compound & space group & theory & electronic density of states near the Fermi level (within about 0.2 eV) [states/eV per atom] \\
\hline
tetragonal ordered Hf$_{0.5}$Zr$_{0.5}$C & P4/mmm & PBEsol & 0.142 \\
YRh2 & Fd-3m & LDA & 0.554 \\